Computed values

1. substitutional Ta–V_Ni pair diffusion along the Σ3 (112)[1-10] symmetric tilt grain boundary in CsCl-type NiAl: DFT (PBEsol) (remark: not checked against measurements) ΔE_seg (reference: same defect in bulk NiAl, negative = segregation favored) -0.91 eV